First-principles data

Crystal, System, Method, Result
TS2 for aqueous Si–N hydrolysis of Si(OH)3-NHSi(CH3)3 (SiCN cluster model) by H2O, "3 further explicit waters, in pure water, associative path; at this point: Si-N breaks", B3LYP-D4/C-PCM, Si–N distance to the leaving group 2.752 Å; abs(ν_imag) 59 cm-1
homogeneous gas reaction in which SiCl4 and SiH3N(CH3)2 swap ligands to yield SiCl3N(CH3)2 and SiH3Cl, -, ωB97X-D3(BJ), "Si-N distance (new bond, first product) 1.68 Å; Mayer bond order (MBO) of the newly formed Si–N bond in the first product 1.27; first product's Hirshfeld charge on silicon 0.38 e; length of the newly formed Si–Cl bond in the second product 2.05 Å; Mayer bond order (MBO) of the newly formed Si–Cl bond in the second product 1.13; net charge on Si in the second product from Hirshfeld population analysis 0.34 e"
transition state 3 for aqueous-phase rupture of the Si–N bond by H₂O with NH3 assistance in a Si(OH)3-NHSiH3 cluster representing silicon nitride, "3 further explicit waters, etchant at 1 mol/L, associative path; at this point: H transfer", B3LYP-D4/C-PCM, Si–N distance to the leaving group 1.884 Å; abs(ν_imag) 930 cm-1
fourth intermediate in the aqueous cleavage of the Si-N bond of Si(NH2)2F-NHSiH3 (a cluster model of silicon nitride) by water (helped by H2PO4⁻), "3 further explicit waters, etchant at 1 mol/L, associative path; at this point: adduct", B3LYP-D4/C-PCM, "Si–N distance to the leaving group 1.711 Å; interatomic distance between Si and O in the new bond 1.666 Å; ∠(new bond, bond to LG) 127 degrees"
fifth transition state in the aqueous cleavage of the Si-N bond of Si(NH2)2(OH)-NHSiH3 (a cluster model of silicon nitride) by acetic acid, "3 further explicit waters, etchant at 1 mol/L, associative path; at this point: H transfer", B3LYP-D4/C-PCM, Si–N distance to the leaving group 1.901 Å; abs(ν_imag) 854 cm-1
the first transition state in the aqueous cleavage of the Si-N bond of Si(OH)3-NHSi(CH3)3 (a cluster model of SiCN) by OH⁻, "3 further explicit waters, etchant at 1 mol/L, associative path; at this point: Si-O forms", B3LYP-D4/C-PCM, "Si–N distance to the leaving group 1.724 Å; abs(ν_imag) 192 cm-1; forming Si–O bond distance 2.373 Å; ∠(forming bond, bond to LG) 81 degrees"
the fourth intermediate in the aqueous cleavage of the Si-N bond of Si(NH2)2(OH)-NHSiH3 (a cluster model of silicon nitride) by acetic acid, "3 further explicit waters, etchant at 1 mol/L, associative path; at this point: adduct", B3LYP-D4/C-PCM, Si–N distance to the leaving group 1.773 Å
intermediate of the gas-phase reaction HN(CH3)2 + Si(OCH3)(OSiH3)3 → CH3OH + Si(OSiH3)3(N(CH3)2), "singlet, whose only reacting bonds are the old H-N and the new Si-N; second reactant: a molecular model of a methoxy group; surface modeled: silica", ωB97X-D3(BJ), d(Si–N) for the bond formed by the reaction 1.84 Å; Si-N Mayer bond order (bond formed by the reaction) 0.84